DFT results

Calculations on SnMnSb2O8 (Cmmm, No. 65) with r²SCAN+U yield a closest Sb–O contact distance of 1.95 Å, a closest Sn–O contact distance of 2.03 Å and a closest Mn–O contact distance of 2.12 Å.